* Ga9Ir2Y3 (C2/m), neutral interstitial O (O_i), 28-atom cell: PBEsol electronic DOS in a window of about ±0.4 eV centered on the Fermi energy 0.266 states/eV per atom
* A15 AuTa3, Zr substituting for Au (ZrAu), 1 in 8: PBEsol electronic DOS in a window of about ±0.4 eV centered on the Fermi energy 1.031 states/eV per atom
* Pt3Mo8W (P2/m), neutral missing Mo atom (VMo) (site 1 of 5), 24-atom cell: HSE03 electronic DOS in a window of about ±0.4 eV centered on the Fermi energy 0.741 states/eV per atom
* Ba4PdSeI2 (P2/m), neutral Pd vacancy, 32-atom cell: r²SCAN electronic DOS in a window of about ±0.4 eV centered on the Fermi energy 0.720 states/eV per atom
* paramontroseite VO2 (Pnma), Si substituting for V, 1 in 8: PBEsol electronic DOS in a window of about ±0.4 eV centered on the Fermi energy 0.474 states/eV per atom, spin polarization P close to the Fermi level 80.85 %, net spin magnetic moment per cell 7 μ_B, largest atomic spin magnetic moment 0.898 μ_B
* Ti2NAs (R3m), neutral missing As atom (VAs), 28-atom cell: SG4 electronic DOS in a window of about ±0.4 eV centered on the Fermi energy 0.451 states/eV per atom
* Cu4PtSr (P-6m2), Au substituting for Cu (AuCu) (6-fold site), 1 in 24: MS1 electronic DOS in a window of about ±0.4 eV centered on the Fermi energy 0.292 states/eV per atom
* WNb5CN5 (Cm), neutral missing N atom (VN) (site 5 of 5), 36-atom cell: MS1 electronic DOS in a window of about ±0.4 eV centered on the Fermi energy 0.270 states/eV per atom
* Co6NbTi (Fm-3m), neutral missing Nb atom (VNb), 32-atom cell: HSE06 electronic DOS in a window of about ±0.4 eV centered on the Fermi energy 0.274 states/eV per atom, spin polarization P close to the Fermi level -51.54 %, net spin magnetic moment per cell 24.09 μ_B, largest atomic spin magnetic moment 1.674 μ_B
* Hf2ZrTiSi8 (C222), neutral Si vacancy (next to 2 Hf, 9 Si, 1 Ti and 2 Zr), 24-atom cell: r²SCAN electronic DOS in a window of about ±0.4 eV centered on the Fermi energy 0.406 states/eV per atom
* L12 Fe3Ge, Pd substituting for Ge (PdGe), 1 in 8: BLYP electronic DOS in a window of about ±0.4 eV centered on the Fermi energy 0.787 states/eV per atom, spin polarization P close to the Fermi level -42.19 %, largest atomic spin magnetic moment 2.273 μ_B
* Ta2NbWS8 (P3m1), neutral Nb vacancy, 48-atom cell: BEEF-vdW electronic DOS in a window of about ±0.4 eV centered on the Fermi energy 0.468 states/eV per atom